[scalar-relativistic MP2] single gas-phase pair of neutral Na and V atoms, lowest-lying state found, measured from the free-atom dissociation limit (remark: not checked against measurements): pair interaction energy at an interatomic distance of 1.6 Å = 4.830 eV
[scalar-relativistic ωB97M-V] an isolated pair of neutral Si and Sr atoms, lowest electronic state found, relative to the separate atoms (remark: not checked against measurements): pair interaction energy at an interatomic distance of 0.5 Å = 1091.9 eV, pair interaction energy at an interatomic distance of 0.6 Å = 614.3 eV, pair interaction energy at an interatomic distance of 0.7 Å = 374.0 eV, pair interaction energy at an interatomic distance of 0.8 Å = 244.8 eV, pair interaction energy at an interatomic distance of 0.9 Å = 167.3 eV, pair interaction energy at an interatomic distance of 1 Å = 115.4 eV
[scalar-relativistic CCSD(T)] single gas-phase pair of neutral Se and Zr atoms, lowest-lying state found, measured from the free-atom dissociation limit (remark: not checked against measurements; less sure, as one determinant describes the pair poorly): pair interaction energy at an interatomic distance of 1.2 Å = 74.11 eV
[scalar-relativistic LDA] single gas-phase pair of neutral Sb and Pb atoms, lowest-lying state found, measured from the free-atom dissociation limit (remark: not checked against measurements): pair interaction energy at an interatomic distance of 0.9 Å = 569.0 eV, pair interaction energy at an interatomic distance of 1 Å = 360.0 eV, pair interaction energy at an interatomic distance of 1.1 Å = 228.8 eV